bare TiN(100) slab, reaction MoCl5 → MoCl4* + Cl* at a full inhibitor layer of benzaldehyde (bound by benzaldehyde → benzaldehyde*; 2.2 per nm²), less one molecule per cell,, 1.78 nm² cell, gas at 10 Pa by transition-state theory on rev-vdW-DF2//r2SCAN+rVV10 (remark: not checked against measurements; an unconfirmed saddle; its electronic state is in doubt; other bonds change too; the inhibitors move aside, over an unknown barrier; the product can fall back, so it assumes a further step that takes 1 s; with estimated vibrations) -> log10 of the net rate per site in s⁻¹, ignoring competing reactions (250 °C) 0.4, log10 of the net rate per site in s⁻¹, ignoring competing reactions (400 °C) 0.4, log10 of the net rate per site in s⁻¹, ignoring competing reactions (550 °C) 0.4
hydroxylated monoclinic HfO2(-111) surface with 2.3 terminal and 2.3 bridging OH groups per nm², reaction O-H* + HfCp(NMe2)3 → O-Hf(C5H5)(NMe2)2* + HNMe2 (HfCp(NMe2)3 = (cyclopentadienyl)tris(dimethylamido)hafnium), 1.31 nm² cell by HSE06-D3(BJ)//r2SCAN+rVV10 (remark: r2SCAN+rVV10 missed its lab check on barriers; a lower path may exist) -> activation barrier (from the adsorbed state) 0.23 eV, transition-state energy (relative to the separated reactants) -1.41 eV
non-crystalline SiO2 with 4.1 surface OH groups per square nanometer, reaction O-[C3H9Si]* + SiH2I2 → O-SiH2I* + [C3H9Si]I at a full inhibitor layer of (dimethylamino)trimethylsilane (bound by SiMe3(NMe2) + H* → SiC3H9* + C2H7N; 2.8 per nm²), less one molecule per cell,, 1.45 nm² cell, gas at 10 Pa by transition-state theory on r2SCAN+rVV10 (remark: not checked against measurements; one patch of a glass that a learned potential made; the slab has a lower form; with estimated vibrations) -> log10 of the net rate per site in s⁻¹, ignoring competing reactions (250 °C) -19.3, log10 of the net rate per site in s⁻¹, ignoring competing reactions (400 °C) -15.2, log10 of the net rate per site in s⁻¹, ignoring competing reactions (550 °C) -12.6
bare ruthenium(0001), reaction SiH2(NEt2)2 → SiH(NEt2)2* + H* (SiH2(NEt2)2 = bis(diethylamino)silane) at a full inhibitor layer of butanethiol (bound by BuSH → C4H9S* + ½ H2; 5.7 per nm²), 1.57 nm² cell by rev-vdW-DF2//r2SCAN+rVV10 (remark: not checked against measurements; a surface atom is drawn up, over an unknown barrier; from a constrained structure, not a true saddle; the inhibitors move aside, over an unknown barrier) -> transition-state energy (relative to the separated reactants) 5.67 eV, activation barrier (from the adsorbed state) 6.19 eV
bare tungsten(110), tetrakis(dimethylamido)hafnium adsorbed on a full inhibitor layer of butanethiol (bound by BuSH → C4H9S* + ½ H2; 6.1 per nm²), less one molecule per cell,, 1.48 nm² cell by r2SCAN+rVV10 (remark: not checked against measurements; the reference layer relaxed to a lower form) -> molecular adsorption energy (negative if bound) -0.66 eV